Calculated properties

Q: What does PET-MAD-S 1.6 (machine-learned potential) give for a neutral Ga vacancy (site 3 of 5) in Ca2Ga7Ge (P-4m2) (30-atom cell, from the pure elements)?
A: The energy of formation is 0.39 eV.

Q: What does DFT (PBEsol) give for a neutral Hf vacancy in Ga1 Hf1 Pt6 (#123) (32-atom supercell, referenced to the pure elements)?
A: The energy of formation is 5.50 eV.

Q: What does r²SCAN+rVV10 give for neutral Zn on the Ni site (site 1 of 2) in Ni6 Ta1 Zn1 (#187) (24-atom supercell, referenced to the pure elements)?
A: The energy of formation is 0.10 eV.

Q: What does MS-PBEl give for a neutral N interstitial defect in Hf3 Sc1 Te8 (#12) (24-atom supercell, referenced to the pure elements) (remark: doubtful: it includes the strain energy of another functional's geometry)?
A: The energy of formation is 0.62 eV.

Q: What does optPBE-vdW give for a neutral Pd vacancy (next to 4 Pd and 8 Zn) in TiPd3Zn2 (P4/mmm) (24-atom cell, from the pure elements) (remark: doubtful: it includes the strain energy of another functional's geometry)?
A: The energy of formation is 1.15 eV.

Q: What does PET-OMAD-S+D3(BJ) (machine-learned potential) give for a neutral Mg-on-Cd antisite (site 2 of 2) in Mg3Cd2HgTe6 (Cm) (36-atom cell, from the pure elements)?
A: The energy of formation is -0.96 eV.

Task: estimate the HSE06 hybrid DFT result for a neutral native C interstitial in C5 Hf5 N1 Ti1 (#10) (24-atom supercell, referenced to the pure elements) (remark: doubtful: it includes the strain energy of another functional's geometry).
Answer: energy of formation 4.27 eV

Task: estimate the r2SCAN meta-GGA result for a neutral native Zn interstitial in Sc1 Y2 Zn1 (#99) (32-atom supercell, referenced to the pure elements).
Answer: energy of formation 0.43 eV

Task: estimate the r2SCAN meta-GGA result for a neutral Cu vacancy (site 1 of 3) in Ca1 Cu12 (#12) (26-atom host supercell, Ca-rich regime).
Answer: energy of formation 1.09 eV

Q: What does vdW-DF2 give for a neutral Rh vacancy in Rh6 Sb1 Sn1 (#225) (32-atom supercell, referenced to the pure elements) (remark: doubtful: it includes the strain energy of another functional's geometry)?
A: The energy of formation is 0.14 eV.

Task: estimate the HSE06 hybrid DFT result for a neutral Ba vacancy in Ba1 Ca1 Ga2 Zn2 (#164) (24-atom supercell, referenced to the pure elements) (remark: doubtful: it includes the strain energy of another functional's geometry).
Answer: energy of formation 2.80 eV

Q: What does r2SCAN meta-GGA give for neutral La on the Y site (site 3 of 5) in La1 Y14 Zr1 (#123) (32-atom supercell, referenced to the pure elements)?
A: The energy of formation is -0.02 eV.

Q: What does DFT (PBEsol) give for a neutral native S interstitial in Fe1 S1 Se1 (#14) (24-atom supercell, referenced to the pure elements)?
A: The energy of formation is 4.72 eV.

Task: estimate the DFT (PBEsol) result for a neutral La vacancy (site 2 of 2) in Mg2La3In4 (C2/m) (36-atom cell, from the pure elements).
Answer: energy of formation 2.30 eV

Q: What does SevenNet-l3i5 (machine-learned potential) give for a neutral Sr vacancy in Cs1 N9 Sr1 (#15) (44-atom supercell, referenced to the pure elements)?
A: The energy of formation is 6.48 eV.

Q: What does r2SCAN meta-GGA give for neutral Y on the Zn site in Hf2 Y1 Zn6 (#191) (27-atom supercell, referenced to the pure elements)?
A: The energy of formation is 2.62 eV.

Q: What does MS-PBEl give for a neutral Pd vacancy (site 2 of 3) in Pd5AuAl6 (P2/m) (24-atom cell, from the pure elements) (remark: doubtful: it includes the strain energy of another functional's geometry)?
A: The energy of formation is 2.03 eV.

Task: estimate the r2SCAN meta-GGA result for neutral Ta on the Ru site in Ru1 Ta3 (#225) (32-atom host supercell, Ru-rich regime).
Answer: energy of formation 0.84 eV

Task: estimate the DFT (PBEsol) result for a neutral In vacancy (next to 6 As) in As5 In6 Sb1 (#2) (24-atom supercell, referenced to the pure elements).
Answer: energy of formation 1.77 eV

Q: What does SCAN+rVV10 give for a neutral Cu vacancy (next to 2 Ag, 5 Al and 5 Cu) in AgCu2Al5 (Cm) (24-atom cell, from the pure elements) (remark: doubtful: it includes the strain energy of another functional's geometry)?
A: The energy of formation is 0.85 eV.

Task: estimate the HSE06 hybrid DFT result for a neutral Te vacancy (site 1 of 2) in Sb1 Si1 Te2 Y4 (#10) (32-atom supercell, referenced to the pure elements) (remark: doubtful: it includes the strain energy of another functional's geometry).
Answer: energy of formation 4.17 eV

Task: estimate the DFT (PBEsol) result for a neutral N interstitial in Sc2SnN (P63/mmc) (32-atom cell, from the pure elements).
Answer: energy of formation 0.05 eV

Task: estimate the r2SCAN meta-GGA result for a neutral La vacancy in As1 La2 Se1 (#141) (32-atom supercell, referenced to the pure elements).
Answer: energy of formation 3.44 eV

Q: What does HSE06 hybrid DFT give for a neutral Cr vacancy in Cr1 H1 O2 (#9) (32-atom supercell, referenced to the pure elements) (remark: doubtful: it includes the strain energy of another functional's geometry)?
A: The energy of formation is 8.66 eV.

Task: estimate the HSE06+D3(BJ) result for a neutral H interstitial defect in S8 Ta1 V2 W1 (#187) (36-atom supercell, referenced to the pure elements) (remark: doubtful: it includes the strain energy of another functional's geometry).
Answer: energy of formation -0.31 eV

Task: estimate the DFT-LDA result for a neutral Ge vacancy (site 5 of 6) in Ge3 Sn4 (#1) (28-atom host supercell, Ge-rich regime) (remark: doubtful: it includes the strain energy of another functional's geometry).
Answer: energy of formation 1.38 eV

Q: What does HSE06 hybrid DFT give for neutral S on the Se site (next to 4 Zn) in Mg2 S3 Se3 Zn4 (#8) (48-atom supercell, referenced to the pure elements)?
A: The energy of formation is -0.15 eV.

Q: What does r2SCAN meta-GGA give for a neutral Cd-on-Cu antisite in LaCuCdAs2 (P3m1) (45-atom cell, from the pure elements) (remark: doubtful)?
A: The energy of formation is 0.06 eV.

Task: estimate the DFT (PBEsol) result for neutral Fe on the Co site (site 2 of 2) in Co3 Fe5 (#123) (32-atom host supercell, Fe-rich regime).
Answer: energy of formation 0.01 eV

Task: estimate the r2SCAN meta-GGA result for a neutral Al vacancy (12-fold site) in Al5 Rh1 Ti1 (#123) (28-atom supercell, referenced to the pure elements).
Answer: energy of formation 1.77 eV

Task: estimate the HSE06 hybrid DFT result for a neutral O interstitial defect in Bi1 P1 Sc2 (#166) (28-atom supercell, referenced to the pure elements) (remark: doubtful: it includes the strain energy of another functional's geometry).
Answer: energy of formation -1.46 eV

Task: estimate the PET-OMAD-S (machine-learned potential) result for neutral Se on the In site in a sheet of In1 Sb2 Se1 (36-atom supercell, referenced to the pure elements).
Answer: energy of formation 1.65 eV